Simulation summary

formula; space group; functional; energy of formation [eV per atom]
K2Sn2Se5S; P1; r2SCAN+D3(BJ); -0.78
In7P2As5; R3m; r2SCAN+D3(BJ)-ATM; -0.36
CNGS (Ca3Ga3Si2NbO14); -; PBEsol; -2.69
MnZnF6; R-3; r2SCAN; -2.66